First-principles data

the Boltzmann equation for a metal (on r2SCAN's electron-phonon coupling, with PBEsol's spin-orbit correction) run on W₃Si₄ [#139] finished: electron MFP at 300 K (r²SCAN, incl. SOC correction if any) = 16.9 nm, ρ_ph(300 K) = 23.61 μΩ·cm, r2SCAN resistivity of a square wire of width 8 nm at 300 K, including any spin-orbit correction = 42.7 μΩ·cm, Drude relaxation time at 300 K (r2SCAN, with any spin-orbit correction) = 31.9 fs, maximum-to-minimum directional resistivity ratio from r2SCAN with any spin-orbit coupling correction = 1.48, electrical resistivity due to phonon scattering at 300 K in the direction of highest conductivity (r²SCAN plus any spin-orbit coupling correction) = 18.52 μΩ·cm
phonons alone in r2SCAN, at 300 K run on La₂Pd₂₁P₆ [#225] finished: electron MFP at 300 K (r²SCAN, incl. SOC correction if any) = 5.7 nm, ρ_ph(300 K) = 60.47 μΩ·cm
the Boltzmann equation for a metal (on r2SCAN's electron-phonon coupling, with PBEsol's spin-orbit correction) run on TaMo₂ [#139] finished: electron MFP at 300 K (r²SCAN, incl. SOC correction if any) = 22.8 nm, resistivity due to phonon scattering at 300 K, calculated with the r2SCAN functional and any correction for spin-orbit interaction = 4.42 μΩ·cm, r2SCAN resistivity of a square wire of width 8 nm at 300 K, including any spin-orbit correction = 16.6 μΩ·cm, Drude relaxation time at 300 K (r2SCAN, with any spin-orbit correction) = 24.3 fs, ρ_max/ρ_min over crystal directions = 1.34, phonon-limited resistivity along the most conductive direction at 300 K = 4.04 μΩ·cm
phonons alone in r2SCAN, at 300 K run on Ba₅LaO₆ [#12] finished: electron MFP at 300 K (r²SCAN, incl. SOC correction if any) = 8.2 nm, resistivity due to phonon scattering at 300 K, calculated with the r2SCAN functional and any correction for spin-orbit interaction = 47.79 μΩ·cm
the Boltzmann equation for a metal (on r2SCAN's electron-phonon coupling, with PBEsol's spin-orbit correction) run on HfTa₅Nb₆ [#71] finished: electron MFP at 300 K (r²SCAN, incl. SOC correction if any) = 1.6 nm, resistivity due to phonon scattering at 300 K, calculated with the r2SCAN functional and any correction for spin-orbit interaction = 40.13 μΩ·cm, r2SCAN resistivity of a square wire of width 8 nm at 300 K, including any spin-orbit correction = 37.3 μΩ·cm, Drude relaxation time at 300 K (r2SCAN, with any spin-orbit correction) = 3.2 fs, ρ_max/ρ_min over crystal directions = 1.61, phonon-limited resistivity along the most conductive direction at 300 K = 32.54 μΩ·cm
phonons alone in r2SCAN, at 300 K run on V5Ga2C3 [R-3m] finished: electron MFP at 300 K (r²SCAN, incl. SOC correction if any) = 6.7 nm, ρ_ph(300 K) = 22.83 μΩ·cm
phonons alone in r2SCAN, at 300 K run on Ba₄Nb₃O₁₀ [#139] finished: electron MFP at 300 K (r²SCAN, incl. SOC correction if any) = 10.8 nm, resistivity due to phonon scattering at 300 K, calculated with the r2SCAN functional and any correction for spin-orbit interaction = 20.18 μΩ·cm
the Boltzmann equation for a metal (on r2SCAN's electron-phonon coupling, with PBEsol's spin-orbit correction) run on Zr₆PtSb₂ [#189] finished: electron MFP at 300 K (r²SCAN, incl. SOC correction if any) = 4.2 nm, resistivity due to phonon scattering at 300 K, calculated with the r2SCAN functional and any correction for spin-orbit interaction = 48.65 μΩ·cm, r2SCAN resistivity of a square wire of width 8 nm at 300 K, including any spin-orbit correction = 25.4 μΩ·cm, electron mean free time in the Drude model at 300 K = 9.9 fs, maximum-to-minimum directional resistivity ratio from r2SCAN with any spin-orbit coupling correction = 6.60, electrical resistivity due to phonon scattering at 300 K in the direction of highest conductivity (r²SCAN plus any spin-orbit coupling correction) = 21.13 μΩ·cm
phonons alone in r2SCAN, at 300 K run on SrCaMg [#129] finished: electron MFP at 300 K (r²SCAN, incl. SOC correction if any) = 9.9 nm, resistivity due to phonon scattering at 300 K, calculated with the r2SCAN functional and any correction for spin-orbit interaction = 17.76 μΩ·cm
the Boltzmann equation for a metal (on r2SCAN's electron-phonon coupling, with PBEsol's spin-orbit correction) run on CsCl-type CaHg [#221] finished: electron MFP at 300 K (r²SCAN, incl. SOC correction if any) = 7.4 nm, ρ_ph(300 K) = 17.45 μΩ·cm, r2SCAN resistivity of a square wire of width 8 nm at 300 K, including any spin-orbit correction = 23.6 μΩ·cm, Drude relaxation time at 300 K (r2SCAN, with any spin-orbit correction) = 8.3 fs, maximum-to-minimum directional resistivity ratio from r2SCAN with any spin-orbit coupling correction = 1.00, electrical resistivity due to phonon scattering at 300 K in the direction of highest conductivity (r²SCAN plus any spin-orbit coupling correction) = 17.45 μΩ·cm
phonons alone in r2SCAN, at 300 K run on CaCoSiN [#129] finished: electron MFP at 300 K (r²SCAN, incl. SOC correction if any) = 11.4 nm, ρ_ph(300 K) = 55.10 μΩ·cm
the Boltzmann equation for a metal (on r2SCAN's electron-phonon coupling, with PBEsol's spin-orbit correction) run on BaPb₆Sn₂ [#123] finished: electron MFP at 300 K (r²SCAN, incl. SOC correction if any) = 2.6 nm, resistivity due to phonon scattering at 300 K, calculated with the r2SCAN functional and any correction for spin-orbit interaction = 107.50 μΩ·cm, r2SCAN resistivity of a square wire of width 8 nm at 300 K, including any spin-orbit correction = 102.7 μΩ·cm, Drude relaxation time at 300 K (r2SCAN, with any spin-orbit correction) = 3.3 fs, ρ_max/ρ_min over crystal directions = 1.52, phonon-limited resistivity along the most conductive direction at 300 K = 82.89 μΩ·cm
the Boltzmann equation for a metal (on r2SCAN's electron-phonon coupling, with PBEsol's spin-orbit correction) run on TlPb [R-3m] finished: electron MFP at 300 K (r²SCAN, incl. SOC correction if any) = 3.7 nm, resistivity due to phonon scattering at 300 K, calculated with the r2SCAN functional and any correction for spin-orbit interaction = 37.79 μΩ·cm, r2SCAN resistivity of a square wire of width 8 nm at 300 K, including any spin-orbit correction = 42.8 μΩ·cm, Drude relaxation time at 300 K (r2SCAN, with any spin-orbit correction) = 2.8 fs, ρ_max/ρ_min over crystal directions = 1.08, phonon-limited resistivity along the most conductive direction at 300 K = 35.87 μΩ·cm
phonons alone in r2SCAN, at 300 K run on TmCuIn₂ [#139] finished: electron MFP at 300 K (r²SCAN, incl. SOC correction if any) = 13.7 nm, ρ_ph(300 K) = 13.38 μΩ·cm
phonons alone in r2SCAN, at 300 K run on rock-salt LaO finished: electron MFP at 300 K (r²SCAN, incl. SOC correction if any) = 2.9 nm, resistivity due to phonon scattering at 300 K, calculated with the r2SCAN functional and any correction for spin-orbit interaction = 32.23 μΩ·cm
the Boltzmann equation for a metal (on r2SCAN's electron-phonon coupling, with PBEsol's spin-orbit correction) run on Hf₃Ni₄Si₄ [#71] finished: electron MFP at 300 K (r²SCAN, incl. SOC correction if any) = 21.8 nm, ρ_ph(300 K) = 35.92 μΩ·cm, r2SCAN resistivity of a square wire of width 8 nm at 300 K, including any spin-orbit correction = 60.1 μΩ·cm, Drude relaxation time at 300 K (r2SCAN, with any spin-orbit correction) = 43.2 fs, maximum-to-minimum directional resistivity ratio from r2SCAN with any spin-orbit coupling correction = 4.92, electrical resistivity due to phonon scattering at 300 K in the direction of highest conductivity (r²SCAN plus any spin-orbit coupling correction) = 23.44 μΩ·cm
the Boltzmann equation for a metal (on r2SCAN's electron-phonon coupling, with PBEsol's spin-orbit correction) run on InSnO₂ [#166] finished: electron MFP at 300 K (r²SCAN, incl. SOC correction if any) = 17.1 nm, resistivity due to phonon scattering at 300 K, calculated with the r2SCAN functional and any correction for spin-orbit interaction = 16.16 μΩ·cm, r2SCAN resistivity of a square wire of width 8 nm at 300 K, including any spin-orbit correction = 22.6 μΩ·cm, Drude relaxation time at 300 K (r2SCAN, with any spin-orbit correction) = 9.3 fs, ρ_max/ρ_min over crystal directions = 7.74, phonon-limited resistivity along the most conductive direction at 300 K = 11.47 μΩ·cm
phonons alone in r2SCAN, at 300 K run on NbMo [#65] finished: electron MFP at 300 K (r²SCAN, incl. SOC correction if any) = 13.5 nm, resistivity due to phonon scattering at 300 K, calculated with the r2SCAN functional and any correction for spin-orbit interaction = 5.30 μΩ·cm
phonons alone in r2SCAN, at 300 K run on GaAl₂C [#194] finished: electron MFP at 300 K (r²SCAN, incl. SOC correction if any) = 9.7 nm, ρ_ph(300 K) = 18.65 μΩ·cm
phonons alone in r2SCAN, at 300 K run on Sc₂InS₄ [#227] finished: electron MFP at 300 K (r²SCAN, incl. SOC correction if any) = 2.9 nm, ρ_ph(300 K) = 139.35 μΩ·cm
phonons alone in r2SCAN, at 300 K run on B27 TiSi finished: electron MFP at 300 K (r²SCAN, incl. SOC correction if any) = 15.9 nm, resistivity due to phonon scattering at 300 K, calculated with the r2SCAN functional and any correction for spin-orbit interaction = 20.87 μΩ·cm
the Boltzmann equation for a metal (on r2SCAN's electron-phonon coupling, with PBEsol's spin-orbit correction) run on orthorhombic WB finished: electron MFP at 300 K (r²SCAN, incl. SOC correction if any) = 5.8 nm, resistivity due to phonon scattering at 300 K, calculated with the r2SCAN functional and any correction for spin-orbit interaction = 14.37 μΩ·cm, r2SCAN resistivity of a square wire of width 8 nm at 300 K, including any spin-orbit correction = 19.5 μΩ·cm, Drude relaxation time at 300 K (r2SCAN, with any spin-orbit correction) = 6.5 fs, ρ_max/ρ_min over crystal directions = 1.52, phonon-limited resistivity along the most conductive direction at 300 K = 12.29 μΩ·cm
the Boltzmann equation for a metal (on r2SCAN's electron-phonon coupling, with PBEsol's spin-orbit correction) run on ZrCuSn₂ [#129] finished: electron MFP at 300 K (r²SCAN, incl. SOC correction if any) = 5.5 nm, resistivity due to phonon scattering at 300 K, calculated with the r2SCAN functional and any correction for spin-orbit interaction = 31.64 μΩ·cm, r2SCAN resistivity of a square wire of width 8 nm at 300 K, including any spin-orbit correction = 45.5 μΩ·cm, electron mean free time in the Drude model at 300 K = 8.32 fs, maximum-to-minimum directional resistivity ratio from r2SCAN with any spin-orbit coupling correction = 1.97, electrical resistivity due to phonon scattering at 300 K in the direction of highest conductivity (r²SCAN plus any spin-orbit coupling correction) = 26.45 μΩ·cm
phonons alone in r2SCAN, at 300 K run on ErNi₄As₂ [#136] finished: electron MFP at 300 K (r²SCAN, incl. SOC correction if any) = 5.0 nm, resistivity due to phonon scattering at 300 K, calculated with the r2SCAN functional and any correction for spin-orbit interaction = 38.42 μΩ·cm